First-principles data

According to r2SCAN+rVV10, amorphous ZnO–SnO2–GeO2 (52 mol% ZnO, 32 mol% SnO2, 16 mol% GeO2) (remark: a learned potential made the glass) has a density of 5.743 g/cm^3, a Young's modulus E of 93.1 GPa, a mean cationic coordination number ⟨CN⟩ of 4.83, an average bond length of 1.990 Å and an energy of formation from the elements of -1.67 eV atom⁻¹.
At the r2SCAN+rVV10 level, amorphous Sn56Ga30Zn9In5 oxide (remark: a learned potential made the glass) shows a density of 6.344 g/cm^3, a Young's modulus E of 129 GPa, a mean cationic coordination number ⟨CN⟩ of 5.50, an average bond length of 2.031 Å and an energy of formation from the elements of -1.81 eV atom⁻¹.
At the a learned potential level, amorphous Si$_{30.2}$Mg$_{9.5}$O$_{41}$N$_{19.3}$ shows a density of 2.666 g/cm^3, an atomic number density of 80.05 atoms/nm³ and a mean cationic coordination number of 4.163.
At the a learned potential level, amorphous Si56Mg20Y16Ti8 oxynitride with 17% N shows a density of 3.158 g/cm^3, an atomic number density of 77.49 atoms/nm³ and a mean cationic coordination number of 4.652.